Computed values

Pt3Zn2(110) surface (P4/mmm, #123), 7.9 Å thick film / HSE06 / calculated bandgap: 0.0 eV
CaSn2S3(110) surface (I4/mmm, #139), 5.7 Å thick film / r2SCAN / calculated bandgap: 2.0 eV
CaZrNb2O8 (I-4m2, #119) / HSE06 / calculated bandgap: 4.7 eV
Y2RhSn(010) surface (P21/m, #11), 5.8 Å thick film / HSE06 / calculated bandgap: 0.0 eV